Simulation summary

amorphous HfO2 sandwiched between TiN(001) electrodes with 5.2 additional O atoms/nm², O atom (bonded to 1 Ti at 1.74 Å and 1 Hf at 2.12 Å with an angle of 151°; 1.7 Å from the defect's centre; 1.9 Å into the amorphous HfO2 from the electrode's outer plane) at a Ti vacancy (in the electrode's outer plane) in a stack | r2SCAN (remark: one small model of the interface; the stack has a lower, rebuilt form; atoms move off their sites) | ground-state QTAIM charge of O -1.16 e | electron gain on the core-hole atom in bands within about 1 eV of the Fermi level 0.00
loss of one O atom from adsorbed MoOI2 to the Mo(111) surface, leaving MoI2* and O* | RPBE//rev-vdW-DF2 (remark: this method puts whole depositions too far uphill; a bond is so stretched that an adsorbate may be little more than its pieces) | ΔE_rxn (species adsorbed separately) 0.14 eV
Si-terminated TaSi2(10-12) with an adsorbed I atom | optB88-vdW//rev-vdW-DF2 (remark: the same calculation in rev-vdW-DF2 missed its lab check on binding energies; the surface itself rearranges) | harmonic Gibbs free energy of adsorption at 10 Pa and 200 °C -1.73 eV | harmonic Gibbs free energy of adsorption at 10 Pa and 300 °C -1.52 eV | harmonic Gibbs free energy of adsorption at 10 Pa and 400 °C -1.31 eV
amorphous InGaZnO4 surface bearing 6.9 OH groups per nm², reaction MoO2Cl2 → MoO2Cl* + Cl* at a full inhibitor layer of aniline (bound by aniline + OH* → C6H6N* + H2O; 4.3 per nm²), less one molecule per cell,, 1.16 nm² periodic slab model | r2SCAN+rVV10 (remark: one patch of a glass that a learned potential made; the slab has a lower form) | partial charge of the reacting O atom at the transition state from Bader analysis -1.24 e | partial charge of the reacting Zn atom at the transition state from Bader analysis 1.27 e | partial charge of the reacting Mo atom at the transition state from Bader analysis 2.54 e | partial charge of the reacting Cl atom at the transition state from Bader analysis -0.57 e
CaPdAl (space group Pbcm), r2SCAN structure, axes c < a < b | LAK | ballistic-limit conductance per cross-sectional area, current crossing the (111) plane 0.335 ×10¹⁵ S/m²
MoF5 + CH3 → MoF4 + CH3F TS (abstraction, gas phase), along the triplet reaction coordinate | ωB97X-D3(BJ) | absolute value of the imaginary frequency 771 cm⁻¹ | bond length d_Mo–C of the additional bond between the two reacting species 3.57 Å | Mayer bond order for the additional inter-reactant Mo-C bond 0.27 | overall charge on the first reactant's atoms by Hirshfeld (stockholder) partitioning -0.17 e | integrated spin density on the atoms of reactant 1 1.37
SiCl2CH3* dissociation to CH3* + SiCl2* on NiSi2(111)-Si | optB88-vdW//rev-vdW-DF2 (remark: not checked against measurements) | ΔE_rxn (species adsorbed separately) 0.22 eV
Si(110) slab with H atoms on the remaining surface sites, band of the antisymmetric C-H stretch of CH3 bonded to Si (2 modes per cell) at the reacting site after the step SiH3CH3(g) → SiH2CH3* + H* (at two bonded surface atoms (bare Si and bare Si)), slab model with a cell area of 1.3 nm² | r2SCAN+rVV10 (remark: the product may have lower forms) | mean bond length ⟨r⟩ of the stretching bonds 1.093 Å | interatomic force constant along the bond axis, from the Cartesian Hessian 30.4 eV/Å²
the aqueous cleavage of the Si-O bond of Si(OH)3-OSi(OH)3 (a cluster model of SiO2) by HF with acetic acid, 3 further explicit waters, etchant at 1 mol/L, its parts already together, associative path | PBE0-D3(BJ)/SMD//B3LYP-D4 (remark: this method missed its lab check) | Gibbs energy of activation at 25 °C taken as the largest increase from the reactants or any preceding minimum 48.6 kJ mol⁻¹ | log10 of the per-bond transition state theory rate in s⁻¹ at 25 °C with 1 M preformed etchant complex 4.3
otherwise hydrogen-covered silicon (111) surface, reaction CH3* + H* → CH4(g) (recombinative desorption) at two neighbouring top atoms (Ge-CH3 and Ge-H), 1.15 nm² simulation cell | rev-vdW-DF2//r2SCAN+rVV10 (remark: not checked against measurements; a state with two lone dangling bonds may have a lower, spin-polarized form) | reaction energy ΔEr to the isolated products 1.37 eV | ΔE(ads. products), pre-desorption reaction energy 1.02 eV | energy of desorption of the gaseous product 0.35 eV
Ge:Hf0.5Zr0.5O2, tetragonal P42/nmc, 3.12% cation-site substitution with 1.56% O-site vacancies that are not charge-compensated, stress-free, Zr16Hf15GeO63 SQS supercell, one configuration | r2SCAN+rVV10 (remark: the tetragonal cell is distorted, and is tetragonal only on average) | effective coordination number of O 3.3 | mean bond distance of O to its bonded neighbours 2.135 Å
amorphous SiO2 surface bearing 4.1 OH groups per nm², reaction O-[C4H12NSi]* + Hf(NO3)4 → O-Hf(NO3)3* + [C4H12NSi]NO3 at a full inhibitor layer of bis(dimethylamino)dimethylsilane (bound by SiMe2(NMe2)2 + H* → SiC4H12N* + C2H7N; 2.1 per nm²), 1.45 nm² periodic slab model | r2SCAN+rVV10 (remark: not checked against measurements; one patch of a glass that a learned potential made; the slab has a lower form) | apparent activation energy relative to the separated reactants 1.70 eV | activation energy Ea referenced to the adsorbed state 2.24 eV | ΔE_rxn (separated reactants → adsorbed products) 0.10 eV | ΔE_rxn (separated reactants → separated products) 0.55 eV
Langmuir–Hinshelwood step RuCl4* + SiCl3* → RuCl3* + SiCl4* on the mixed Ru–Si termination of RuSi(110) (structure type CsCl) | optB88-vdW//rev-vdW-DF2 (remark: this method puts whole depositions too far uphill) | ΔE_rxn (species adsorbed separately) 0.98 eV
Si44N62H26 supercell representing amorphous SiN:H with 20 at% H, reaction Si-N + HBr → Si-Br + H-N of one molecule with one Si-N bond, at one 1.79 Å bond picked for a low transition state, with the attacked Si bonded to 1 H and 3 N, and the leaving N to 1 H and 2 Si at angles of 119° and 126° to the bond | r2SCAN+rVV10 (remark: this method missed its lab check on reaction energies; the glass is a bond-switching model; the molecule falls apart with no barrier; the attacked bond doesn't fully break; includes a lasting rearrangement of the glass) | net reaction energy E_rxn (reference: molecule in vacuum and empty glass matrix, negative values favorable) -0.74 eV
a free-standing (011) film of 8 cation layers cut from polar orthorhombic (Pca21) HfO2, polar axis c, at +3% biaxial strain, with 1 × (OH⁻ added on the positive face and H⁺ added on the negative face) per 39 Å² cell | r2SCAN on r2SCAN+rVV10 geometries (remark: not checked against measurements) | surface energy γ (mean of both faces, relative to the equally strained crystal and free H2O at 0 K) 1.27 J/m^2 | energy relative to the bulk monoclinic (P21/c) phase without strain and free H2O at 0 K 507.5 meV per cation | E_bulk(parent crystal, same strain) − E_bulk(monoclinic P21/c, unstrained) 117.3 meV per cation
NbAs (space group I41md, tetragonal), suspended (001)-oriented film, 1.18 nm in thickness,, 8-atomic-layer asymmetric slab, ordered F adsorption on the Nb-terminated top side at 8.3 × 10¹⁴ atoms/cm², 300 K, conduction along the low-conductance in-plane <100> axis | PBEsol on rescaled r2SCAN geometries (remark: not checked against measurements) | ballistic-limit G/W (chemical potential shift Δμ = -0.2 eV) 4.88 G₀/nm | ballistic-limit G/W (chemical potential shift Δμ = -0.1 eV) 4.20 G₀/nm | ballistic-limit G/W (chemical potential shift Δμ = +0.1 eV) 3.00 G₀/nm | ballistic-limit G/W (chemical potential shift Δμ = +0.2 eV) 2.05 G₀/nm